| crystal | case | functional | remark | atomic s spin population ρs in the PAW sphere [electrons] | spin-up minus spin-down p occupancy of the atom's PAW sphere [electrons] |
|---|---|---|---|---|---|
| amorphous InGaZnO4 quenched at 3 K/ps | O atom (neighbours Ga at 1.87 Å (which has 5 O), Zn at 1.91 Å (4 O), In at 2.05 Å (5 O); 2.52 Å from the defect) at interstitial H (charge 0; as H on metal; nearest metals Zn at 1.8 Å, Ga at 2.7 Å, Zn at 2.8 Å, Ga at 3.1 Å and Ga at 3.2 Å) | HSE06 on r²SCAN geometries | a learned potential made the glass; this form is never the stable one in HSE06 | 0.004 | 0.049 |